Calculated properties

Q: What does r²SCAN give for N on O's site in amorphous In-Ga-Zn oxide (In:Ga:Zn = 2:1:3) (charge +1, as N bonded to an O, with O bonded to In at 2.18 Å, In at 2.41 Å, Zn at 2.49 Å, and N bonded to Zn at 1.98 Å, In at 2.22 Å, In at 2.23 Å) (remark: a learned potential made the glass)?
A: The length of the O–N bond is 1.524 Å, the harmonic wavenumber of the highest localised defect vibration (host immobilised) is 736 1/cm, the Bader charge on that O atom is -0.89 e and the Bader charge on that N atom is -0.85 e.

Task: estimate the r²SCAN result for a-InGaZnO (In:Ga:Zn = 3:1:1) with one O atom replaced by N (charge +1, as N bonded to an O, with O bonded to In at 2.27 Å, In at 2.28 Å, In at 2.29 Å, and N bonded to Zn at 2.01 Å, Zn at 2.12 Å, In at 2.12 Å) (remark: a learned potential made the glass).
Answer: length of the O–N bond 1.548 Å, harmonic wavenumber of the highest localised defect vibration (host immobilised) 705 1/cm, Bader charge on that O atom -0.92 e and Bader charge on that N atom -0.85 e

Q: What does r²SCAN give for a-InGaZnO (In:Ga:Zn = 2:3:1) with one O atom replaced by N (charge +1, as N bonded to an O, with O bonded to Ga at 1.86 Å, In at 2.32 Å, In at 2.65 Å, and N bonded to Ga at 1.88 Å, In at 2.07 Å, Zn at 2.17 Å) (remark: a learned potential made the glass)?
A: The length of the O–N bond is 1.508 Å, the harmonic wavenumber of the highest localised defect vibration (host immobilised) is 851 1/cm, the Bader charge on that O atom is -0.88 e and the Bader charge on that N atom is -0.90 e.

Task: estimate the r²SCAN result for N on O's site in amorphous InGaZnO4 (charge +1, as N bonded to an O, with O bonded to Ga at 2.04 Å, In at 2.22 Å, In at 2.58 Å, and N bonded to Ga at 1.89 Å, Zn at 2.05 Å, In at 2.14 Å) (remark: a learned potential made the glass).
Answer: length of the O–N bond 1.524 Å, harmonic wavenumber of the highest localised defect vibration (host immobilised) 787 1/cm, Bader charge on that O atom -0.90 e and Bader charge on that N atom -0.90 e